Simulation summary

PbSiC2 in R3m, (11-20) surface, 6.8 Å film / HSE06@PBE (remark: doubtful: the step to a band edge, which was taken from another method's bands, may not hold here) / conduction band minimum below the vacuum level 3.57 eV
CoTi(110) in Pm3̄m, cubic, 12.5-Å-thick slab / MEAM (force field) / surface energy σ 2.76 J/m²
Co2Pd in Immm, (100) surface, 3.9 Å film / MEAM (force field) / surface energy σ 2.18 J/m²
L12 ThRh₃, neutral native Th interstitial (Thᵢ), in the thorium-rich limit, using a cell of 32 atoms / LDA+SOC (remark: doubtful: it includes the strain energy of another functional's geometry) / energy of formation -1.88 eV